[HSE06@PBE] tetragonal Ta3SbO10 in P4mm, #99: calculated bandgap = 3.25 eV
[HSE06@PBE] SnSiO4 in I-4, +1% biaxial strain in the (110) plane, other dimensions held: calculated bandgap = 5.06 eV
[MS2] rhombohedral ZnSiN2 in R3m, #160: calculated bandgap = 0.89 eV
[optB88-vdW] orthorhombic W3MoSe8 in Pmm2, #25, ε_biax = -1% in the (010) plane: calculated bandgap = 0.84 eV
[HSE06@PBE] SnPbO2 in Cmc21, +1.5% biaxial strain in the (001) plane: calculated bandgap = 2.23 eV
[DFT-HSE06] orthorhombic Ba3ZrTi2O9 in Pmm2, #25, uniaxially strained by +2% along [001]: calculated bandgap = 3.65 eV
[DFT (LDA)] monoclinic Nb3MoS8 in Cm, #8, ε_biax = -1.2% in the (100) plane: calculated bandgap = 0.00 eV
[DFT-r2SCAN] rutile HfO2 in P42/mnm, #136: calculated bandgap = 4.54 eV [expt.: HfO2 (phase not stated): band gap 5.6 eV (approximate, gate dielectric)]